Q: What does DFT (r2SCAN) give for TaV3B4 (space group Pm, No. 6)?
A: The DOS near E_F (about ±0.4 eV) is 0.293 states/eV per atom and the energy relative to the Cm ordering is -5.110 meV per atom.

Task: estimate the r²SCAN+D3(BJ) result for TiZr2S5Se (space group Cm, No. 8) (-0.75% biaxial strain in the (001) plane).
Answer: calculated lowest direct bandgap 0.772 eV